First-principles data

Within HSE, the (11-20) surface of Li2Ba2PSb (P-6m2) (4.7 Å film) is found to have an electron affinity of 1.72 eV.
Within r²SCAN, a (010)-oriented monoclinic InAl3P4 surface (Cm) (9.8 Å film) is found to have an electron affinity of 3.77 eV.
Within GGA-PBEsol, the (100) surface of Cd3Zn2S5 (C2) (17.9 Å film) is found to have an electron affinity of 5.01 eV.
Within HSE, a (100)-oriented orthorhombic La2SnSe5 surface (Pbam) (8.1 Å film) is found to have an electron affinity of 5.25 eV.
a (100)-oriented tetragonal In2GaAsSb2 surface (I-4m2) (4.4 Å film) was studied in HSE, where its electron affinity equals 3.68 eV.
Within DFT-LDA, a (100)-oriented tetragonal CaNiAsN surface (P4/nmm) (3.7 Å film) is found to have an electron affinity of 3.15 eV.
The (100) surface of monoclinic CaAlSiN3 (CASN) (P2_1) (9.8 Å film) was studied in N12-SX, where its electron affinity equals 1.03 eV.
A sheet of trigonal Ag2HfCl6 (P-31m) (4 layers) was studied in rVV10, where its electron affinity equals 4.54 eV.
a (100)-oriented tetragonal BeCd3Te4 surface (I-42m) (15.7 Å film) was studied in vdW-DF3-opt2, where its electron affinity equals 4.89 eV.
The (11-20) surface of InSbTe2 (R3m) (8.6 Å film) was studied in MGGAC, where its electron affinity equals 4.10 eV.
Within HSE, the (010) surface of CsLiCu2Br4 (I222) (12.5 Å film) is found to have an electron affinity of 2.56 eV.
Within r²SCAN, a (001)-oriented monoclinic GeSi5 surface (P2_1/m) (9.5 Å film, hydrogen-capped) is found to have an electron affinity of 3.61 eV.
a (11-20)-oriented rhombohedral Cd2STe surface (R3m) (4.4 Å film) was studied in GGA-PBEsol, where its electron affinity equals 3.59 eV.
Within DFT-LDA, a sheet of monoclinic SnGeSSe (P2_1/m) (2 layers) is found to have an electron affinity of 4.19 eV.
Within SOGGA, a (110)-oriented tetragonal Zn2SeTe surface (I-42d) (18.6 Å film) is found to have an electron affinity of 3.92 eV.
Within BEEF-vdW, a (100)-oriented orthorhombic Cd5S2Se3 surface (Imm2) (4.2 Å film) is found to have an electron affinity of 4.12 eV.
a (010)-oriented monoclinic InAl3Sb4 surface (Cm) (4.4 Å film) was studied in HSE12, where its electron affinity equals 3.45 eV.
a (010)-oriented orthorhombic Ga3Al2P4Sb surface (Imm2) (7.9 Å film) was studied in HSE, where its electron affinity equals 3.96 eV.
Within r2SCAN+SOC, a (11-20)-oriented hexagonal BaTlSb surface (P6_3mc) (9.7 Å film) is found to have an electron affinity of 2.62 eV.
Within r²SCAN, a (100)-oriented tetragonal MnGe4Se5 surface (I4) (8.7 Å film) is found to have an electron affinity of 3.46 eV.
a (001)-oriented ullmannite-type IrSbS surface (12.1 Å film) was studied in TASK, where its electron affinity equals 4.12 eV.
a (10-11)-oriented hexagonal Zr2N2Se surface (P6_3/mmc) (12.2 Å film) was studied in r2SCAN+rVV10, where its electron affinity equals 4.40 eV.
Within TASK, a (100) film of CdHgS2 (about 10 Å thick ({110} on the underlying cubic axes), with Se for the outermost S) is found to have an electron affinity of 3.94 eV.
Within SCAN+rVV10, a (110)-oriented tetragonal KTaN2 surface (I-42d) (6.1 Å film) is found to have an electron affinity of 2.61 eV.
Within optB86b-vdW, a (101)-oriented tetragonal AgBiF4 surface (P4/mmm) (13.0 Å film) is found to have an electron affinity of 4.37 eV.
a (100)-oriented tetragonal KLiZnTe2 surface (I-4m2) (17.3 Å film) was studied in r2SCAN+D3(BJ)-ATM, where its electron affinity equals 2.70 eV.
Within MS-PBEl, a sheet of rhombohedral PtSe2 (platinum diselenide) (R-3m) (3 layers) is found to have an electron affinity of 4.32 eV.
Within r²SCAN, a (11-20)-oriented rhombohedral KLiTlSb surface (R3m) (4.7 Å film) is found to have an electron affinity of 2.68 eV.
Within r²SCAN, the (110) surface of La2Ti2O7 (C2/m) (17.3 Å film) is found to have an electron affinity of 2.06 eV.
Within vdW-DF3-opt1, a (100)-oriented perovskite strontium hafnium sulfide surface (14.1 Å film) is found to have an electron affinity of 4.50 eV.
a (110)-oriented orthorhombic Si2CGe surface (Fmm2) (6.5 Å film) was studied in TASK, where its electron affinity equals 4.48 eV.
Within r²SCAN, the (001) surface of orthorhombic Sc2Te3 (scandium(III) telluride) (Fddd) (12.2 Å film) is found to have an electron affinity of 4.26 eV.